First-principles data

Compound  Method  Remark  Result
the reaction CHCHC(CHC)CHCH* → CHCHC(CHC)CHC* + H* on Ni(111)  rev-vdW-DF2  this method missed its lab check  activation barrier from the adsorbed reactant 0.58 eV
dissociation of adsorbed CH$_{3}$N(CH$_{2}$)CH$_{3}$ into adsorbed CH$_{3}$N(CH)CH$_{3}$ and H on Cu(111)  optB88-vdW//rev-vdW-DF2  the same calculation in rev-vdW-DF2 missed its lab check  activation barrier from the adsorbed reactant 1.16 eV
Mo(NH$_{3}$)Cl$_{4}$(ad) → Mo(NH$_{2}$)Cl$_{4}$(ad) + H(ad) on β-Mo$_{2}$N(001) (Mo/N-terminated)  rev-vdW-DF2  this method missed its lab check  activation barrier from the adsorbed reactant 1.28 eV
reaction Ti(CH3CH(CH3)O)* → Ti(CH3C(CH3)O)* + H* on Al-terminated Al3Ti(110)  r²SCAN+rVV10//rev-vdW-DF2  the same calculation in rev-vdW-DF2 missed its lab check; the barrier may be too low, as DFT didn't follow the whole path  activation barrier from the adsorbed reactant 1.04 eV
loss of the CH$_{2}$C(CH)CH$_{2}$ ligand from Ru(CH$_{2}$C(CH)CH$_{2}$)* to the Ru(0001) surface, leaving Ru*  optB88-vdW//rev-vdW-DF2  the same calculation in rev-vdW-DF2 missed its lab check  activation barrier from the adsorbed reactant 0.73 eV
cleavage of hydrogen from surface-bound CH$_{4}$, with CH$_{3}$ and H both staying adsorbed, on tetragonal MoSi$_{2}$(112) terminated by silicon  RPBE//rev-vdW-DF2  -  activation barrier from the adsorbed reactant 1.59 eV; energy of the transition state relative to the gas-phase reactant 1.66 eV
the reaction CCHCHCHCC* → CCCHCHCC* + H* on Mo(111)  RPBE//rev-vdW-DF2  -  activation barrier from the adsorbed reactant 0.77 eV
reaction W(N(CH3)2)* → W* + N(CH3)2* on Si-terminated tetragonal WSi2(112)  r²SCAN+rVV10//rev-vdW-DF2  the same calculation in rev-vdW-DF2 missed its lab check; the saddle has no imaginary mode on a rigid slab; the barrier may be too low, as DFT didn't follow the whole path  activation barrier from the adsorbed reactant 1.39 eV